Simulation summary

GdWO₄Cl (C2/m) | r²SCAN+U (remark: the magnetic order is undecided) | largest atomic moment 6.88 μB | magnetisation 0.00 T | lead of parallel spins over the best other order 0.0 meV per magnetic atom